Calculated properties

With SOGGA, we obtain for Ca at the Ba position (8-fold site) in barium orthotitanate (No. 14) (1 in 8) (remark: doubtful: it includes the strain energy of another functional's geometry) a ΔE_sub of 0.1 eV.
Calculations on Sn at the Bi position (site 3 of 4) in MgBi4O8 (No. 1) (1 in 8) with HSE06 hybrid DFT yield a ΔE_sub of -1.7 eV.
Calculations on Ni at the Ge position in A15 Cr3Ge (1 in 8) with HSE06 hybrid DFT (remark: doubtful: it includes the strain energy of another functional's geometry) yield a ΔE_sub of 1.3 eV.
Calculations on Sn at the Al position in a sheet of aluminium chloride (1 in 8) with DFT (PBEsol) yield a ΔE_sub of 3.1 eV.
With MACE-MPA-0 (machine-learned potential), we obtain for Ge substituting for Si in GdMnSi (P4/nmm) (1 in 8) a ΔE_sub of 0.3 eV.
Calculations on Mn at the Pd position in CsCl-type PdIn (1 in 16) with r2SCAN meta-GGA yield a ΔE_sub of 1.4 eV.
Calculations on As at the Sn position in MgLaSn (No. 194) (1 in 12) with SG4 (remark: doubtful: it includes the strain energy of another functional's geometry) yield a ΔE_sub of -0.3 eV.
With HSE06 hybrid DFT, we obtain for Zn at the Ni position in Ba3NiO4 (No. 167) (1 in 4) a ΔE_sub of -0.3 eV.